Simulation summary

Si dangling bond bonded to two C atoms and one N atom near the interface between nitrided SiO₂ and 4H-SiC(11-20), 0.6 Å into the 4H-SiC from interface 2, total charge -1, reaction: Si-H → bare Si + H in a nearby bond by HSE06 (remark: one path at one site in one model; the bonds that change differ from those named; this method missed its lab check) -> energy of the transition state relative to the neutral passivated site alone and an electron at the conduction edge of 4H-SiC 3.13 eV, energy of the final state relative to the neutral passivated site alone and an electron at the conduction edge of 4H-SiC 2.86 eV